formula	symmetry	case	functional	¹⁷O A_iso [MHz]	anisotropic ¹⁷O hyperfine coupling constant b (A∥ = a + 2b) [MHz]	net spin within the atom's Voronoi cell [electrons]
α-Al2O3	R-3c	Zn on Al's site next to interstitial Cu, charge +1, spin 1/2, about C1 symmetry, nucleus: O with 3 Al at 1.85 to 2.03 Å, 1 Cu at 1.96 Å and 1 Zn at 2.13 Å, 1.96 Å from the atom with the most spin	DD-PBE0 on HSE06 geometries	-33.2	-12.8	0.064